Computed values

r²SCAN gives S on O's site next to W on Hf's site in monoclinic HfO2 (P21/c) (in its lowest form at each charge) (remark: not checked against measurements) a relaxation volume (charge state +1, electron reservoir at the VBM) of 9.8 Å3 and a V_rel (q = +1, EF = CBM) of 10.7 Å3.

RPBE//rev-vdW-DF2 gives deposition of solid W from gaseous WCl6 and CH3CH2OH by WCl6 + 3 CH3CH2OH → W + 3 CH3CHO + 6 HCl, with all other species gaseous (remark: this method missed its lab check, putting depositions too far uphill) a reaction energy without zero-point or thermal corrections of 3.07 eV, a Gibbs reaction energy at 200 °C, all gases at 1 bar each of -1.23 eV, a Gibbs reaction energy at 300 °C, all gases at 1 bar each of -1.96 eV and a Gibbs reaction energy at 400 °C, all gases at 1 bar each of -2.69 eV.